crystal  space group  method  result
orthorhombic F₈In₂NpSr  No. 47  r2SCAN+U  average QTAIM charge of Sr 1.73 e; average QTAIM charge of In 0.94 e; average QTAIM charge of Np 2.82 e; average QTAIM charge of F -0.81 e
cubic InSc₃  -  r²SCAN  3d orbital population per Sc atom (occupied states) 1.8; centroid of the occupied Sc 3d PDOS (EF = 0) -1.05 eV; 5s orbital population per In atom (occupied states) 1.3; centroid of the occupied In 5s PDOS (EF = 0) -5.89 eV; 5p orbital population per In atom (occupied states) 2.9; centroid of the occupied In 5p PDOS (EF = 0) -1.91 eV